DFT results

r²SCAN+U gives ZnNiO2 (P4/mmm, no. 123) (temperature: 300, grain: 20) a 4-phonon to total scattering rate ratio τ_4ph⁻¹/τ_tot⁻¹ for heat-carrying modes (phonon BTE, r2SCAN+U, 300 K) of 12.4 % and a thermal-conductivity-weighted median phonon mean free path Λ_50 at 300 K (Boltzmann transport, r2SCAN with Hubbard U) of 212.9 nm.